Computed values

| formula | space group | functional | remark | formation energy [eV/atom] |
|---|---|---|---|---|
| rhombohedral Ta2W4Ti | R-3m | SOGGA | - | -0.04 |
| rhombohedral MnCaSe2 | R-3m | MACE-MPA-0 (machine-learned potential) | not the ground state | -1.17 |
| tetragonal YScAg2 | P4/mmm | PET-MAD-S 1.6 (machine-learned potential) | - | -0.30 |
| α-NaFeO2-type SrHfN2 | - | GGA-PBEsol | - | -1.56 |
| monoclinic CaAsO2Cl | P21/m | DFT-LDA | - | -2.20 |
| hexagonal ZrVN2 | P-6 | WC | doubtful: it includes the strain energy of another functional's geometry | -1.55 |
| cubic PdAu2In | F-43m | r2SCAN meta-GGA | - | -0.28 |
| monoclinic ordered AgAlTe0.5Se1.5 | C2 | GGA-PBEsol | - | -0.49 |
| tetragonal Na2CuTaS4 | I-42m | r2SCAN meta-GGA | - | -1.07 |
| orthorhombic Cu2ZnTiS2Se2 | Fmm2 | GGA-PBEsol | - | -0.66 |
| rhombohedral In3Ga4As7 | R3m | TM | doubtful: it includes the strain energy of another functional's geometry | -0.22 |
| rhombohedral Au2PdSn | R3m | GGA-PBEsol | - | -0.10 |
| trigonal LiAgCu | P3m1 | r2SCAN meta-GGA | - | 0.04 |
| Zr2Cu2GaAl | P-6m2 | DFT-LDA | doubtful: it includes the strain energy of another functional's geometry | -0.40 |
| NbV3C4 | Pmmm | r2SCAN meta-GGA | - | -0.57 |
| tetragonal SrLaNb2O6 | I-42m | WC | doubtful: it includes the strain energy of another functional's geometry | -2.90 |